{"formula": "amorphous InGaZnO4 with 6.9 OH per nm²", "case": "band of the Ga-O stretch of O bonded to two Ga and In (one mode per cell) at the reacting site before the step O-GaMe2* + H2O → O-GaMe(OH)* + CH4 (earlier: GaMe3 binds at O-H and loses Me as CH4), 1.2 nm² cell", "xc": "rev-vdW-DF2", "remark": "not checked against measurements; one small patch, and a learned potential made the glass", "IR band intensity per simulation cell (electric field along the surface normal) [km/mol]": 15}
{"formula": "H/Si(110) (H-capped everywhere but the reacting site)", "case": "band of the bend of SiH bonded to three Si (the higher in wavenumber of 2 such; one mode per cell) at the reacting site after the step Si2H6(g) → SiH3* + SiH3* (at two bonded surface atoms (bare Si and bare Ge)), cell area 1.3 nm²", "xc": "rev-vdW-DF2", "remark": "not checked against measurements; the product may have lower forms", "IR band intensity per simulation cell (electric field along the surface normal) [km/mol]": 0.0}
{"formula": "α-cristobalite SiO2(101) with 4.9 single silanols per nm²", "case": "band of the Si-O stretch of O bonded to Hf and Si (mixed with the Hf-O stretch of O bonded to Hf and Si; one mode per cell) at the reacting site after the step O-HfI3* + H → O-HfI2* + HI (earlier: HfI4 binds at O-H and loses I as HI), 1.6 nm² cell", "xc": "GGA-PBEsol", "remark": "not checked against measurements; the product may have lower forms", "IR band intensity per simulation cell (electric field along the surface normal) [km/mol]": 290}
{"formula": "hydroxylated m-HfO2(-111) surface (OH coverage: 2.3 nm⁻² terminal, 2.3 nm⁻² bridging)", "case": "band of the torsion of OH bonded to Hf (mixed with the bend of OH bonded to Hf; motion of the slab's own bonds; one mode per cell) at the reacting site after the step O-H* + O-Hf(OH)3* → (O)2Hf(OH)2* + H2O (earlier: HfCl4 binds at O-H and loses Cl as HCl, then H2O replaces the grafted group's Cl with OH, releasing HCl (three times)), cell area 1.3 nm²", "xc": "GGA-PBEsol", "remark": "not checked against measurements; the product may have lower forms; less sure, as it couples to atoms that were held", "IR band intensity per simulation cell (electric field along the surface normal) [km/mol]": 42}
{"formula": "Ge(111), with one Cl on each top Ge atom", "case": "band of the Ge-Cl stretch of Cl bonded to Ge (9 modes per cell), 1.2 nm² cell", "xc": "r2SCAN+rVV10", "remark": "not checked against measurements", "IR band intensity per simulation cell (electric field along the surface normal) [km/mol]": 53}
{"formula": "β-Si3N4(0001) with surface densities of 6.0 nm⁻² for NH2 and 6.0 nm⁻² for NH", "case": "band of the Si-N stretch of NH2 bonded to Si (3 modes per cell) at the reacting site before the step N-H* + Ru(EtCp)(dmpd) → N-Ru(EtCp)* + Hdmpd (dmpd = 2,4-dimethylpentadienyl), cell area 1.5 nm²", "xc": "GGA-PBEsol", "remark": "not checked against measurements; rough, from few k-points", "infrared intensity per cell, sum of the two in-plane polarizations [km/mol]": 370}
{"formula": "AlN(10-10), with one NH2 on each top Al and one H on each top N", "case": "band of the bend of NH bonded to three Al (the 2nd highest in wavenumber of 4 such; one mode per cell) at the reacting site after the step N-H* + HfCl4 → N-HfCl3* + HCl, 0.9 nm² cell", "xc": "r2SCAN+rVV10", "remark": "not checked against measurements; noisy force constants; the product may have lower forms", "IR band intensity per simulation cell (electric field along the surface normal) [km/mol]": 2.6}
{"formula": "clean Si0.75Ge0.25(001) with the 2×1 reconstruction", "case": "band of the wag of AsH2 bonded to Si (one mode per cell) at the reacting site after the step AsH3(g) → AsH2* + H* (at the two atoms of one dimer (bare Si and bare Si)), cell area 2.4 nm²", "xc": "rev-vdW-DF2", "remark": "not checked against measurements; the product may have lower forms", "IR band intensity per simulation cell (electric field along the surface normal) [km/mol]": 4.2}
{"formula": "bare Ru(0001)", "case": "band of the antisymmetric N-C stretch of CH3 bonded to N (mixed with the rock of CH3 bonded to N; one mode per cell) at the reacting site before the step NMe2* → NMe* + CH3* (earlier: NMe2 is adsorbed alone), 1.0 nm² cell", "xc": "rev-vdW-DF2", "remark": "not checked against measurements", "IR band intensity per simulation cell (electric field along the surface normal) [km/mol]": 0.0}
{"formula": "hydroxylated (0001) surface of α-Al2O3 at a bridging OH coverage of 15.3 nm⁻²", "case": "band of the bend of OH bonded to two Al (mixed with the bend of OH bonded to two Al and Hf; the 2nd highest in wavenumber of 3 such; 5 modes per cell) at the reacting site before the step O-H* + (O)2HfCl2* → (O)3HfCl* + HCl (earlier: HfCl4 binds at O-H and loses Cl as HCl, then the grafted group loses Cl as HCl to another O-H), cell area 1.4 nm²", "xc": "rev-vdW-DF2", "remark": "not checked against measurements", "IR band intensity per simulation cell (electric field along the surface normal) [km/mol]": 190}
{"formula": "H-terminated 4H-SiC(0001) with bilayer steps", "case": "band of the bend of CH bonded to three Si (mixed with the antisymmetric Si-C stretch of CH bonded to three Si; 4 modes per cell) at the reacting site before the step H* + H* → H2(g) (at two neighbouring atoms of a step's edge (C-H and C-H); with very narrow terraces), cell area 2.6 nm²", "xc": "r2SCAN+rVV10", "remark": "not checked against measurements", "IR band intensity per simulation cell (electric field along the surface normal) [km/mol]": 26}
{"formula": "bare GaN(10-10)", "case": "band of the rock of CH3 bonded to N (the highest in wavenumber of 3 such; one mode per cell) at the reacting site after the step SiMe3(NMe2) → SiMe3* + NMe2*, 1.0 nm² cell", "xc": "GGA-PBEsol", "remark": "not checked against measurements; the product may have lower forms; rough, from few k-points", "infrared intensity per cell, sum of the two in-plane polarizations [km/mol]": 32}
{"formula": "Mo(110) with 0.5 ML O in threefold hollows, (2×1)", "case": "band of the up-and-down vibration of H bonded to three Mo (mixed with the in-plane vibration of H bonded to three Mo; one mode per cell) at the reacting site after the step NH3 → NH2* + H* (NH3 dissociates at a bond to H), cell area 1.1 nm²", "xc": "GGA-PBEsol", "remark": "not checked against measurements; the product may have lower forms", "IR band intensity per simulation cell (electric field along the surface normal) [km/mol]": 0.7}
{"formula": "clean Ir(111)", "case": "band of the C-C stretch of CH bonded to two C and Ru (mixed with the C-C stretch of CH2 bonded to two C; bend of CH bonded to two C and Ru; the higher in wavenumber of 2 such; 2 modes per cell) at the reacting site after the step Ru(EtCp)2 → C14H17Ru* + H* (Ru(EtCp)2 dissociates at a C-H bond of an ethyl's CH3), cell area 1.0 nm²", "xc": "rev-vdW-DF2", "remark": "not checked against measurements; the product may have lower forms", "IR band intensity per simulation cell (electric field along the surface normal) [km/mol]": 3.1}